Simulation summary

Task: estimate the PBEsol result for the band of the antisymmetric Si-C stretch of CH3 bonded to Si (mixed with the rock of CH3 bonded to Si; skeletal bend at Si bonded to two C and two O; one mode per cell) at the reacting site after the step O-H* + SiMe3(OEt) → O-SiMe2(OEt)* + CH4 on SiO₂(101) (α-cristobalite, 4.9 single silanols/nm²) (supercell cross-section 1.6 nm²) (remark: not checked against measurements; the product may have lower forms).
Answer: infrared intensity per cell for polarization perpendicular to the surface 9.9 km/mol

Q: What does PBEsol give for the band of the bend of SiH bonded to three Si (the higher in wavenumber of 2 such; one mode per cell) at the reacting site after the step BH3(g) + H* → BH2* + H2(g) (at a surface Ge atom next to Si) on H/Si(001)-(2×1) (supercell cross-section 2.4 nm²) (remark: not checked against measurements; the product may have lower forms)?
A: The infrared intensity per cell for polarization perpendicular to the surface is 0.4 km/mol.

Task: estimate the PBEsol result for the band of the symmetric N-H stretch of weakly hydrogen-bonded NH2 bonded to Si (one mode per cell) at the reacting site after the step N-HfCl3* + N2H4 → N-HfCl2(NHNH2)* + HCl (earlier: HfCl4 binds at N-H and loses Cl as HCl) on (0001) surface of β-Si₃N₄ bearing 6.0 NH₂ and 6.0 NH per square nanometer (supercell cross-section 1.5 nm²) (remark: not checked against measurements; the product may have lower forms; rough, from few k-points).
Answer: absolute IR intensity A per cell (E ∥ surface, both directions summed) 240 km/mol